Within vdW-DF2, BaCa2S4Sr (Cmmm) is found to have a mixing energy relative to BaSr3S4 and BaCa3S4 in the Cmmm structure of 34.12 meV/atom.